[DFT-HSE06] Hg3Zn5S6Se2 (No. 156), mercury-site gold (Au(Hg)) (site 3 of 3), 1 out of 9 (remark: doubtful: it includes the strain energy of another functional's geometry): substitution energy = 1.06 eV
[SOGGA] double perovskite Cs2NaErCl6, erbium-site lanthanum (La(Er)), 1 out of 4 (remark: doubtful: the cells may be in different spin or electronic states, so their differences needn't come from the stated change): substitution energy = -1.04 eV
[r²SCAN+D3(BJ)-ATM] MgCdZn2Se4 (No. 121), magnesium-site copper (Cu(Mg)), 1 out of 5: substitution energy = 3.10 eV
[DFT (LDA)] HfCo6Ge4Si2 (P312), Pb substituting for Ge (site 1 of 3), 1 in 12 (remark: doubtful: it includes the strain energy of another functional's geometry): substitution energy = 2.97 eV
[r²SCAN+SOC] Be2ZnTe3 (No. 9), zinc-site aluminum (Al(Zn)), 1 out of 6 (remark: doubtful: it includes the strain energy of another functional's geometry): substitution energy = 1.71 eV
[DFT-PBEsol] BaMg2AgGa (No. 107), barium-site strontium (Sr(Ba)), 1 out of 5: substitution energy = -0.03 eV
[vdW-DF3-opt2] In3Te4 (P-43m), Bi substituting for In, 1 in 12 (remark: doubtful: it includes the strain energy of another functional's geometry): substitution energy = 0.62 eV
[DFT-r2SCAN] Zn5Se4Te (No. 8), zinc-site iron (Fe(Zn)) (next to 3 Se and 1 Te), 1 out of 15: substitution energy = 1.22 eV
[DFT (LDA)] SrPt4As6 (No. 15), arsenic-site tin (Sn(As)) (site 2 of 3), 1 out of 24 (remark: doubtful: it includes the strain energy of another functional's geometry): substitution energy = 1.03 eV
[TM] In2GaSe3 (C2/m), Hg substituting for In (next to 1 In and 3 Se), 1 in 12 (remark: doubtful: it includes the strain energy of another functional's geometry): substitution energy = 1.37 eV
[PET-OMat-S (machine-learned potential)] YScInN3 (No. 5), indium-site titanium (Ti(In)) (site 1 of 2), 1 out of 6: substitution energy = -3.42 eV
[DFT-PBEsol] SrCa3Mg (No. 221), magnesium-site indium (In(Mg)), 1 out of 6: substitution energy = -1.10 eV
[DFT-r2SCAN] Cd2ZnSSe2 (No. 156), zinc-site mercury (Hg(Zn)), 1 out of 4: substitution energy = 1.19 eV
[DFT-PBEsol] CdIn2S2Se2 (No. 5), sulfur-site chlorine (Cl(S)), 1 out of 10: substitution energy = 0.45 eV
[DFT-PBEsol] B11 TiAu (P4/nmm), Cd substituting for Au, 1 in 16: substitution energy = 0.78 eV
[DFT-r2SCAN] CoSn2 (No. 140), tin-site lead (Pb(Sn)), 1 out of 16: substitution energy = 0.54 eV
[r²SCAN+SOC] Sc4C2Bi (No. 166), bismuth-site germanium (Ge(Bi)), 1 out of 4 (remark: doubtful: it includes the strain energy of another functional's geometry): substitution energy = -0.10 eV
[DFT-r2SCAN] In3Ga3As4Sb2 (No. 6), arsenic-site selenium (Se(As)) (site 4 of 4), 1 out of 8 (remark: doubtful): substitution energy = 0.07 eV
[PET-MAD-S 1.6 (machine-learned potential)] Y2CS (No. 194), carbon-site silicon (Si(C)), 1 out of 8: substitution energy = 1.12 eV
[DFT-PBEsol] Ba2Al (No. 139), aluminum-site mercury (Hg(Al)), 1 out of 9 (remark: doubtful): substitution energy = -1.02 eV
[r²SCAN+rVV10] CaNiGa6 (No. 123), gallium-site cadmium (Cd(Ga)) (5-fold site), 1 out of 24 (remark: doubtful: it includes the strain energy of another functional's geometry): substitution energy = 0.71 eV
[PET-OMat-S (machine-learned potential)] LaLuO3 (No. 62), lanthanum-site strontium (Sr(La)), 1 out of 8: substitution energy = 2.61 eV
[DFT-r2SCAN] Zn3Mo2O9 (No. 11), oxygen-site phosphorus (P(O)) (site 5 of 7), 1 out of 36: substitution energy = 5.20 eV
[PET-MAD-S 1.6+D3(BJ) (machine-learned potential)] GaAl7As8 (No. 38), aluminum-site silicon (Si(Al)) (site 4 of 4), 1 out of 21: substitution energy = 1.07 eV